Computed values

According to SevenNet-0 (machine-learned potential), RuCo2GeSi2 (space group Amm2) (+2% uniaxial strain along [001]) has a strain energy per atom of 1.631 meV atom⁻¹ and a uniaxial stress (tension positive) of 2.213 GPa. According to PET-MAD-S 1.6 (machine-learned potential), In2Al2BP5 (space group Cm) (+2.4% biaxial strain in the (010) plane, other dimensions held) has a strain energy per atom of 15.02 meV atom⁻¹ and a ⟨σ$_{∥}$⟩ (tension positive) of 4.684 GPa.